First-principles data

monoclinic intermetallic SrPd2Zn in C2/m, no. 12, neutral Pd-on-Sr antisite defect (PdSr) (20-fold site), supercell size: 36 atoms, reference: pure elements by rev-vdW-DF2 (remark: doubtful: it includes the strain energy of another functional's geometry) => formation energy 1.67 eV